When BaCdPbO4 (I4mm) is calculated with DFT (PBE) (remark: doubtful: the cell and its end members may not have kept one structure), the ΔH_mix relative to Ba2PbO4 (I4/mmm) and Cd2PbO4 (I4/mmm) is 31.32 meV per atom.